Simulation summary

AlSc3B4 (Pmmm) by r²SCAN => mean atomic volume 12 Å³/atom
SnHgRb2S4 (C2) by r2SCAN+rVV10 => mean atomic volume 29 Å³/atom